Computed values

formula & system & method & remark & Co 2p3/2 core-level binding energy (CLBE, Fermi-level reference, aligned to one measured peak) [eV] \\
\hline
clean Co(0001) & surface Co atom (bonded to 9 Co, and to 2 C of the adsorbate; 0.2 Å above the adsorbate-free surface's top heavy atom; one of 2 alike) beside intact adsorbed RuCp2, surface coverage 1.19 nm⁻² & PBEsol ΔSCF on r2SCAN+rVV10 geometries & its lab check passed, but had no case like this; partly dissociated, with a bond stretched by over 18%; its calibration, in a metal, may not carry over; at best metastable, as a reacted form is lower; about the mean of a spin-split line & 778.20 \\